Compound; Space group; System; Functional; Remark; Result
HfZrCr4; F-43m; neutral Zr-on-Hf antisite, 24-atom cell; DFT-r2SCAN; -; D(E) averaged from about 0.4 eV below to about 0.4 eV above EF 0.737 states/eV per atom
Sr2MgIn7; P-4m2; Sn substituting for In (site 2 of 5), 1 in 28; optB88-vdW; -; D(E) averaged from about 0.4 eV below to about 0.4 eV above EF 0.316 states/eV per atom
Ca2Cu4Zn3Al; P-4m2; neutral Cu antisite on the Zn site (4-fold site), 30-atom supercell; optPBE-vdW; -; D(E) averaged from about 0.4 eV below to about 0.4 eV above EF 0.442 states/eV per atom
TiIrAl3; Pm-3m; neutral H in an interstitial position, 30-atom supercell; BLYP; -; "D(E) averaged from about 0.4 eV below to about 0.4 eV above EF 0.754 states/eV per atom; spin polarization near EF 38.18 %; M_tot per cell 5.76 μB; maximum site-projected spin moment 0.795 μB"
AgGa7; Fm-3m; Si at the Ga position (next to 12 Ga), 1 out of 28; DFT (LDA); doubtful; D(E) averaged from about 0.4 eV below to about 0.4 eV above EF 0.415 states/eV per atom
Sr4BiTe3; Pm-3m; S at the Te position, 1 out of 12; DFT-PBEsol; -; D(E) averaged from about 0.4 eV below to about 0.4 eV above EF 0.463 states/eV per atom
BaAuP; P-3m1; -; TM; -; D(E) averaged from about 0.4 eV below to about 0.4 eV above EF 0.184 states/eV per atom
RhPdAu7; Imm2; -; DFT-r2SCAN; -; "D(E) averaged from about 0.4 eV below to about 0.4 eV above EF 0.639 states/eV per atom; energy of mixing ΔE_mix (reference states: RhPd8 and RhAu8, both in space group I4/mmm) -26.03 meV/atom"
Co4Pd3; P3m1; -; AM05; -; "D(E) averaged from about 0.4 eV below to about 0.4 eV above EF 1.103 states/eV per atom; spin polarization near EF -66.42 %; maximum site-projected spin moment 1.960 μB"
CsCl-type cobalt monosilicide; Pm-3m; Cd at the Co position, 1 out of 16; DFT-PBEsol; -; "D(E) averaged from about 0.4 eV below to about 0.4 eV above EF 0.710 states/eV per atom; spin polarization near EF -24.71 %; M_tot per cell 5.38 μB; maximum site-projected spin moment 0.573 μB"
Ti2Ni2Ga; P4/mbm; neutral Ti-on-Ga antisite, 30-atom cell; AM05; -; D(E) averaged from about 0.4 eV below to about 0.4 eV above EF 0.825 states/eV per atom
Au7CuIn2Sb2; C2/m; neutral Au antisite on the In site, 24-atom supercell; DFT-PBEsol; -; D(E) averaged from about 0.4 eV below to about 0.4 eV above EF 0.403 states/eV per atom
Pt9In2Bi; P4/mmm; Sn at the Bi position, 1 out of 4; DFT-PBEsol; -; D(E) averaged from about 0.4 eV below to about 0.4 eV above EF 0.501 states/eV per atom
Zr6BiSb; Pm-3; Sn substituting for Sb, 1 in 8; rVV10; -; D(E) averaged from about 0.4 eV below to about 0.4 eV above EF 1.333 states/eV per atom
ordered RhIn0.2Al0.8; P4/mmm; -; OFR2; -; D(E) averaged from about 0.4 eV below to about 0.4 eV above EF 0.262 states/eV per atom
Nb3GaC2; P6_3/mmc; Zr at the Nb position (3-fold site), 1 out of 24; r²SCAN+SOC; -; D(E) averaged from about 0.4 eV below to about 0.4 eV above EF 0.306 states/eV per atom